Relaxed structures from a DFT study of these cases:
- H2 adsorbed on a full inhibitor layer of trimethoxy(propyl)silane (bound by Si(nPr)(OMe)3 → SiC5H13O2* + CH2O* + ½ H2; 2.0 per nm²) on bare Mo(110)
- the reaction C5H13O2Si* + H2 → C5H14O2Si + H* at a full inhibitor layer of trimethoxy(propyl)silane (bound by Si(nPr)(OMe)3 → SiC5H13O2* + CH2O* + ½ H2; 2.0 per nm²) on bare Mo(110)

They can include metastable forms and reference structures, such as a clean host or a free molecule. Learned potentials proposed many of the starting structures, and made any amorphous part.

A slab (C18H47Mo88O9Si3), relaxed in r2SCAN+rVV10 with the first 44 atoms held:
165
Lattice="12.9631 0 0 -6.1003 11.8623 0 0 0 27.5" pbc="T T F"
Mo 6.482 0 6
Mo 9.15 0.539 6
Mo 11.819 1.078 6
Mo 1.525 1.618 6
Mo 4.194 2.157 6
Mo 6.863 2.696 6
Mo 9.532 3.235 6
Mo -0.762 3.774 6
Mo 1.906 4.314 6
Mo 4.575 4.853 6
Mo 7.244 5.392 6
Mo -3.05 5.931 6
Mo -0.381 6.47 6
Mo 2.288 7.01 6
Mo 4.957 7.549 6
Mo 7.625 8.088 6
Mo -2.669 8.627 6
Mo 0 9.166 6
Mo 2.669 9.706 6
Mo 5.338 10.245 6
Mo -4.957 10.784 6
Mo -2.288 11.323 6
Mo 0 0 8.223
Mo 2.669 0.539 8.223
Mo 5.338 1.078 8.223
Mo 8.007 1.618 8.223
Mo 10.676 2.157 8.223
Mo 0.381 2.696 8.223
Mo 3.05 3.235 8.223
Mo 5.719 3.774 8.223
Mo 8.388 4.314 8.223
Mo -1.906 4.853 8.223
Mo 0.763 5.392 8.223
Mo 3.431 5.931 8.223
Mo 6.1 6.47 8.223
Mo 8.769 7.01 8.223
Mo -1.525 7.549 8.223
Mo 1.144 8.088 8.223
Mo 3.813 8.627 8.223
Mo 6.482 9.166 8.223
Mo -3.813 9.706 8.223
Mo -1.144 10.245 8.223
Mo 1.525 10.784 8.223
Mo 4.194 11.323 8.223
Mo 4.195 2.177 10.418
Mo 7.22 5.408 10.436
Mo -0.379 6.483 10.398
Mo 2.666 9.704 10.425
Mo -4.991 10.785 10.442
Mo -2.302 11.312 10.435
Mo 0.401 11.858 10.442
Mo 9.148 0.537 10.503
Mo 11.816 1.068 10.468
Mo 1.521 1.617 10.451
Mo 6.877 2.701 10.478
Mo 9.538 3.213 10.474
Mo -0.762 3.757 10.465
Mo 1.915 4.32 10.458
Mo 4.577 4.856 10.478
Mo 9.906 5.934 10.473
Mo 2.302 7.007 10.459
Mo 4.971 7.553 10.459
Mo 7.64 8.102 10.477
Mo -2.664 8.625 10.456
Mo 0.015 9.183 10.466
Mo 5.325 10.244 10.465
Mo 5.255 1.098 12.473
Mo 0.014 0.01 12.559
Mo 2.66 0.559 12.597
Mo 0.444 2.712 12.634
Mo 3.046 3.219 12.604
Mo 8.407 4.317 12.608
Mo -1.85 4.876 12.622
Mo 0.721 5.424 12.55
Mo 6.123 6.443 12.556
Mo -1.499 7.572 12.606
Mo 1.119 8.097 12.607
Mo 3.85 8.624 12.593
Mo -3.816 9.777 12.581
Mo 4.211 11.302 12.632
Mo 7.983 1.603 12.749
Mo 10.666 2.148 12.684
Mo 5.786 3.818 12.721
Mo 3.47 5.929 12.682
Mo 8.804 6.969 12.678
Mo 6.516 9.156 12.72
Mo -1.191 10.194 12.691
Mo 1.498 10.771 12.685
C 1.521 4.168 14.301
O 2.919 4.455 14.274
O -2.763 7.639 14.278
C -2.536 9.052 14.336
O 0.225 10.583 14.363
C 1.129 9.53 14.495
H 0.997 5.152 14.554
H -3.53 9.555 14.59
H 0.616 8.537 14.658
Si 5.828 1.73 14.787
Si 9.585 3.982 14.808
O 10.329 2.411 14.886
O 5.683 3.421 14.929
O -1.944 4.929 14.863
O 6.363 8.914 14.92
O 7.52 1.506 14.993
Si 4.64 8.956 14.976
H 1.279 3.509 15.146
H -1.899 9.314 15.188
H 3.056 0.937 15.343
H 1.856 9.708 15.288
H 9.045 0.288 15.611
H -0.756 6.414 15.619
H 11.477 0.936 15.709
H 4.522 6.648 15.661
H 2.158 7.364 15.729
H -0.765 2.558 15.783
O 4.307 10.385 15.802
C 11.266 1.993 15.879
C -1.199 5.47 15.944
H 7.682 6.034 15.914
H 8.12 8.53 15.903
C 8.137 0.725 16.017
H 4.311 4.461 16.044
C 7.254 9.188 15.993
H 7.579 10.233 15.951
C 5.362 4.189 16.083
H 5.972 5.089 16.081
H -0.404 4.782 16.245
C 4.239 7.558 16.201
C 4.981 0.998 16.309
C 3.47 1.234 16.319
H -0.924 11.782 16.273
H 1.37 11.785 16.34
H 3.254 2.306 16.408
C 8.824 4.303 16.506
H 9.258 6.427 16.498
H 7.956 3.649 16.628
C 2.776 7.447 16.63
C 8.409 5.765 16.691
H -1.85 5.655 16.8
H 8.376 1.37 16.869
H 10.844 2.136 16.878
H 6.758 8.995 16.946
H 5.568 3.611 16.987
H 2.64 5.316 16.996
H 4.891 7.597 17.086
H 2.461 8.369 17.134
H 5.434 1.368 17.239
C 4.463 10.587 17.194
H 9.537 4.019 17.293
H -3.185 11.251 17.302
C 2.745 0.463 17.414
H 1.665 0.637 17.375
H -2.58 8.353 17.364
H 5.429 11.056 17.414
C 2.483 6.254 17.534
H 3.673 11.254 17.552
H 4.397 9.651 17.756
H 1.447 6.266 17.884
C 7.843 6.047 18.076
H -2.612 8.499 18.093
H 7.545 7.092 18.188
H 6.968 5.425 18.279
H 3.097 0.752 18.408
H 3.134 6.25 18.412
H 8.585 5.829 18.85

A slab (C18H47Mo88O9Si3), relaxed in r2SCAN+rVV10 with the first 44 atoms held:
165
Lattice="12.9631 0 0 -6.1003 11.8623 0 0 0 27.5" pbc="T T F"
Mo 6.482 0 6
Mo 9.15 0.539 6
Mo 11.819 1.078 6
Mo 1.525 1.618 6
Mo 4.194 2.157 6
Mo 6.863 2.696 6
Mo 9.532 3.235 6
Mo -0.762 3.774 6
Mo 1.906 4.314 6
Mo 4.575 4.853 6
Mo 7.244 5.392 6
Mo -3.05 5.931 6
Mo -0.381 6.47 6
Mo 2.288 7.01 6
Mo 4.957 7.549 6
Mo 7.625 8.088 6
Mo -2.669 8.627 6
Mo 0 9.166 6
Mo 2.669 9.706 6
Mo 5.338 10.245 6
Mo -4.957 10.784 6
Mo -2.288 11.323 6
Mo 0 0 8.223
Mo 2.669 0.539 8.223
Mo 5.338 1.078 8.223
Mo 8.007 1.618 8.223
Mo 10.676 2.157 8.223
Mo 0.381 2.696 8.223
Mo 3.05 3.235 8.223
Mo 5.719 3.774 8.223
Mo 8.388 4.314 8.223
Mo -1.906 4.853 8.223
Mo 0.763 5.392 8.223
Mo 3.431 5.931 8.223
Mo 6.1 6.47 8.223
Mo 8.769 7.01 8.223
Mo -1.525 7.549 8.223
Mo 1.144 8.088 8.223
Mo 3.813 8.627 8.223
Mo 6.482 9.166 8.223
Mo -3.813 9.706 8.223
Mo -1.144 10.245 8.223
Mo 1.525 10.784 8.223
Mo 4.194 11.323 8.223
Mo 4.194 2.177 10.418
Mo 7.219 5.408 10.435
Mo -0.378 6.483 10.398
Mo 2.666 9.704 10.426
Mo -4.99 10.785 10.442
Mo -2.302 11.313 10.435
Mo 0.401 11.858 10.443
Mo 9.148 0.536 10.503
Mo 11.815 1.068 10.469
Mo 1.52 1.618 10.451
Mo 6.877 2.7 10.478
Mo 9.538 3.211 10.476
Mo -0.762 3.757 10.466
Mo 1.915 4.321 10.457
Mo 4.576 4.856 10.477
Mo 9.906 5.934 10.471
Mo 2.302 7.008 10.459
Mo 4.971 7.553 10.459
Mo 7.64 8.103 10.478
Mo -2.663 8.626 10.456
Mo 0.015 9.183 10.466
Mo 5.325 10.244 10.466
Mo 5.253 1.098 12.474
Mo 0.721 5.425 12.55
Mo 0.013 0.013 12.559
Mo 2.659 0.559 12.597
Mo 0.445 2.712 12.634
Mo 3.045 3.22 12.604
Mo 8.407 4.319 12.605
Mo -1.849 4.878 12.621
Mo 6.123 6.444 12.555
Mo -1.499 7.572 12.605
Mo 1.119 8.097 12.607
Mo 3.849 8.625 12.595
Mo -3.816 9.778 12.581
Mo 4.209 11.304 12.634
Mo 7.983 1.602 12.749
Mo 10.662 2.151 12.684
Mo 5.785 3.818 12.719
Mo 3.47 5.93 12.681
Mo 8.803 6.969 12.675
Mo 6.515 9.157 12.72
Mo -1.191 10.193 12.693
Mo 1.497 10.771 12.685
C 1.523 4.169 14.301
O 2.921 4.459 14.273
O -2.772 7.636 14.269
C -2.538 9.047 14.339
O 0.223 10.584 14.364
C 1.129 9.533 14.496
H 0.998 5.154 14.552
H -3.531 9.555 14.588
H 0.619 8.54 14.658
Si 5.828 1.735 14.787
Si 9.585 3.994 14.806
O 10.325 2.422 14.89
O 5.691 3.427 14.926
O -1.941 4.935 14.864
O 6.365 8.928 14.923
O 7.521 1.507 14.989
Si 4.642 8.971 14.976
H 1.28 3.511 15.145
H -1.909 9.298 15.2
H 1.856 9.714 15.289
H 3.055 0.951 15.356
H 9.047 0.297 15.615
H -0.779 6.437 15.628
H 11.482 0.957 15.72
H 4.533 6.666 15.67
H 2.164 7.367 15.732
H -0.76 2.58 15.767
O 4.308 10.403 15.798
C 11.272 2.016 15.878
C -1.202 5.48 15.945
H 7.705 6.068 15.897
H 8.119 8.572 15.923
H 7.572 10.274 15.928
C 8.14 0.738 16.019
H 5.951 5.116 16.05
C 7.251 9.229 15.993
C 5.368 4.198 16.077
H 4.309 4.44 16.056
H -0.392 4.806 16.235
C 4.244 7.576 16.206
C 4.985 1.009 16.313
C 3.474 1.248 16.33
H -0.921 11.793 16.277
H 3.261 2.32 16.422
H 1.374 11.801 16.352
C 8.814 4.319 16.502
H 9.262 6.442 16.546
H 7.939 3.669 16.602
C 2.782 7.457 16.633
C 8.402 5.782 16.695
H -1.852 5.642 16.806
H 8.38 1.391 16.864
H 10.86 2.171 16.88
H 6.75 9.057 16.949
H 5.61 3.638 16.984
H 2.657 5.325 17
H 4.895 7.622 17.092
H 2.459 8.377 17.136
H 5.444 1.38 17.239
C 4.466 10.611 17.189
H 9.512 4.021 17.297
H -3.173 11.266 17.323
C 2.753 0.479 17.43
H 1.674 0.65 17.392
H 5.431 11.081 17.406
C 2.497 6.262 17.538
H 3.675 11.277 17.545
H 4.402 9.676 17.754
H 1.463 6.268 17.893
C 7.786 6.047 18.064
H 6.889 5.443 18.22
H 7.505 7.096 18.184
H 3.108 0.773 18.421
H 3.152 6.261 18.414
H 8.491 5.799 18.863
H 7.429 2.86 19.039
H 7.085 2.283 19.359

A slab (C13H33Mo88O7Si2), relaxed in r2SCAN+rVV10 with the first 44 atoms held:
143
Lattice="12.9631 0 0 -6.1003 11.8623 0 0 0 27.5" pbc="T T F"
Mo 6.482 0 6
Mo 9.15 0.539 6
Mo 11.819 1.078 6
Mo 1.525 1.618 6
Mo 4.194 2.157 6
Mo 6.863 2.696 6
Mo 9.532 3.235 6
Mo -0.762 3.774 6
Mo 1.906 4.314 6
Mo 4.575 4.853 6
Mo 7.244 5.392 6
Mo -3.05 5.931 6
Mo -0.381 6.47 6
Mo 2.288 7.01 6
Mo 4.957 7.549 6
Mo 7.625 8.088 6
Mo -2.669 8.627 6
Mo 0 9.166 6
Mo 2.669 9.706 6
Mo 5.338 10.245 6
Mo -4.957 10.784 6
Mo -2.288 11.323 6
Mo 0 0 8.223
Mo 2.669 0.539 8.223
Mo 5.338 1.078 8.223
Mo 8.007 1.618 8.223
Mo 10.676 2.157 8.223
Mo 0.381 2.696 8.223
Mo 3.05 3.235 8.223
Mo 5.719 3.774 8.223
Mo 8.388 4.314 8.223
Mo -1.906 4.853 8.223
Mo 0.763 5.392 8.223
Mo 3.431 5.931 8.223
Mo 6.1 6.47 8.223
Mo 8.769 7.01 8.223
Mo -1.525 7.549 8.223
Mo 1.144 8.088 8.223
Mo 3.813 8.627 8.223
Mo 6.482 9.166 8.223
Mo -3.813 9.706 8.223
Mo -1.144 10.245 8.223
Mo 1.525 10.784 8.223
Mo 4.194 11.323 8.223
Mo 7.234 5.42 10.423
Mo -0.374 6.476 10.4
Mo 4.967 7.552 10.444
Mo 2.669 9.722 10.444
Mo -4.994 10.79 10.445
Mo -2.295 11.314 10.449
Mo 6.47 0.005 10.461
Mo 9.144 0.536 10.484
Mo 11.808 1.064 10.48
Mo 1.524 1.622 10.459
Mo 4.207 2.14 10.451
Mo 6.875 2.704 10.458
Mo 9.556 3.234 10.46
Mo -0.76 3.759 10.47
Mo 1.926 4.31 10.459
Mo 4.565 4.846 10.475
Mo 9.907 5.934 10.478
Mo 2.297 7.002 10.451
Mo 7.637 8.098 10.47
Mo -2.667 8.624 10.454
Mo 0.02 9.184 10.468
Mo 5.328 10.238 10.465
Mo 0.023 0.025 12.548
Mo 5.317 1.11 12.549
Mo 2.678 0.564 12.588
Mo 7.968 1.634 12.591
Mo 0.459 2.712 12.631
Mo 5.759 3.753 12.585
Mo -1.856 4.881 12.635
Mo 0.74 5.413 12.556
Mo 6.141 6.459 12.576
Mo -1.494 7.568 12.603
Mo 1.116 8.093 12.601
Mo 3.867 8.584 12.567
Mo -3.812 9.774 12.577
Mo 10.658 2.14 12.673
Mo 3.056 3.214 12.666
Mo 8.42 4.323 12.664
Mo 3.488 5.923 12.669
Mo 8.817 6.998 12.678
Mo 6.496 9.155 12.703
Mo -1.212 10.178 12.697
Mo 1.48 10.8 12.711
Mo 4.167 11.335 12.713
H 6.828 4.909 13.691
C 1.593 4.205 14.336
O 2.984 4.508 14.298
O -2.772 7.621 14.272
C -2.547 9.031 14.345
O 0.18 10.571 14.356
C 1.089 9.523 14.492
H 1.036 5.183 14.556
H 0.586 8.519 14.628
H -3.546 9.53 14.584
Si 9.621 3.87 14.808
Si 4.643 9.343 14.828
O 10.458 2.34 14.897
O -1.93 4.864 14.889
O 6.354 9.501 14.901
O 4.189 10.995 15.034
H 1.367 3.572 15.201
H -1.928 9.285 15.211
H 1.771 9.681 15.324
H -0.579 2.798 15.521
H 2.635 7.26 15.484
H 8.563 0.131 15.583
H -0.697 6.346 15.571
H 11.887 1.098 15.679
C 11.558 2.133 15.785
H 7.166 5.315 15.887
H 7.766 8.362 15.891
C -1.394 5.61 15.974
C 7.239 9.313 16.001
H -5.004 10.134 16.004
C 3.326 11.513 16.051
H 5.094 7.58 16.316
C 4.284 8.323 16.385
C 8.79 4.042 16.495
H -2.187 6.137 16.509
H 8.562 6.192 16.452
C 2.961 7.558 16.49
H 9.967 0.387 16.644
H 8.157 3.156 16.628
H -0.865 4.942 16.662
C 7.946 5.308 16.656
H 2.988 10.71 16.71
H 11.246 2.33 16.816
H 3.79 5.611 16.922
H 2.179 8.214 16.886
H 6.682 9.32 16.939
H 9.555 4 17.284
H 4.476 8.887 17.308
H 2.115 5.797 17.443
C 3.075 6.313 17.36
C 7.307 5.431 18.034
H 6.699 6.336 18.113
H 6.656 4.576 18.235
H 3.415 6.56 18.37
H 8.064 5.464 18.821
